DFT results

AgZnGaS3 in Cm, -2% biaxial strain in the (001) plane; HLE17; hole mass (harmonic mean over directions): 1.229 m_e
ScBiO3 in C2/m; WC; energy of formation: -2.55 eV/atom
GeRuTa in P-6m2; r2SCAN meta-GGA; bulk modulus: 237 GPa
ordered Mg<sub>0.25</sub>Hg<sub>0.5</sub>Zn<sub>0.25</sub>Te in R3m; TM (remark: doubtful: it includes the strain energy of another functional's geometry); energy of formation: -0.31 eV/atom
BiCaO<sub>6</sub>P in P312; LMBJ; mean electron mass: 0.79 m_e
PbSe in I4/mmm; DFT-LDA; median energy of the optical transitions: 2.389 eV
BN in F-43m, +2.4% shear strain between [110] and [001]; PET-OMAD-S+D3(BJ) (machine-learned potential); energy relative to the unstrained cell: 4.229 meV/atom; shear stress: 10.01 GPa
GeMnZr in P-62m; DFT (PBEsol); density of states within about 0.2 eV of the Fermi level: 0.697 states/eV per atom; spin polarisation near the Fermi level: 17.07 %; largest spin moment on one atom: 2.622 μB
BrI in F-43m; DFT-LDA (remark: doubtful: it includes the strain energy of another functional's geometry); energy of formation: 0.17 eV/atom; vs experimental value: BrI (Cmc21): formation enthalpy = -10.5 kJ/mol, or -0.0544 eV/atom (298 K)
Ru<sub>2</sub>V<sub>3</sub> in P4/mmm; AM05 (remark: doubtful: it includes the strain energy of another functional's geometry); energy of formation: -0.25 eV/atom
YLuAl2O6 in P-3m1, +1% uniaxial strain along [1-100]; r2SCAN meta-GGA; mean electron mass: 0.40 m_e
Be2Hg3S4Se in Imm2; r2SCAN meta-GGA; volume: 21.4 Å³/atom
PdGe4 in P3121; DFT (PBEsol); shear modulus (Hill average): 35.89 GPa; Young's modulus (Hill average): 95.42 GPa; elastic constant C11: 139.9 GPa; elastic constant C12: 75.93 GPa; elastic constant C13: 66.83 GPa; elastic constant C33: 140.2 GPa
CrN<sub>6</sub>Ru<sub>3</sub>Ta<sub>2</sub> in C2/m; PET-OMat-S (machine-learned potential); shear modulus (Hill average): 108.1 GPa; Young's modulus (Hill average): 283.7 GPa; Poisson's ratio (Hill average): 0.312; longitudinal speed of sound in a polycrystal: 5.979 km/s; transverse speed of sound in a polycrystal: 3.126 km/s; elastic Debye temperature: 482.9 K
MoN<sub>2</sub>Zr in P3m1; PET-OMat-S (machine-learned potential); shear modulus (Hill average): 55.06 GPa; Young's modulus (Hill average): 154.4 GPa; elastic constant C11: 338.2 GPa; elastic constant C12: 247.8 GPa; elastic constant C13: 218.7 GPa; elastic constant C33: 330.6 GPa
Ag2CuGa2 in I4mm; vdW-DF-C09; density of states within about 0.2 eV of the Fermi level: 0.297 states/eV per atom